Calculated properties

Formula; Space group; Method; Remark; Enthalpy of mixing ΔH_mix from the R3m end members NaNCO and LiNCO [meV per atom]
Na2LiN3C3O3; Cm, #8; MACE-MPA-0+D3(BJ) (machine-learned potential); doubtful: the cell and its end members may not have kept one structure; 0.823